First-principles data

Task: estimate the PBEsol result for In diffusion within the Σ5 symmetric tilt grain boundary with (210) boundary plane and [001] tilt axis in fcc Cu (remark: the same calculation in r2SCAN missed its lab check).
Answer: segregation energy referenced to the solute's lowest-energy site in bulk Cu (negative values favor segregation) -0.95 eV